Simulation summary

Compound	Space group	System	Theory	Remark	Result
orthorhombic MgPd4Pt	Cmmm	(100)-oriented surface, 5.9 Å thick	PBEsol	-	electronic density of states near the Fermi level (within about 0.2 eV) 1.214 states/eV per atom
cubic Al2FeMn	Fm-3m	(110)-oriented surface, 4.1 Å thick	rev-vdW-DF2+SOC	doubtful: it includes the strain energy of another functional's geometry	surface energy σ 1.89 J/m^2
hexagonal AlCuNiZr	P-6m2	Na_Zr (8-fold site), substituted fraction x = 1/8	PBEsol	-	substitution energy E_sub 2.60 eV
monoclinic PRuS	P2_1/c	(001)-oriented surface, 5.4 Å thick	HISS	-	CBM depth below vacuum 4.93 eV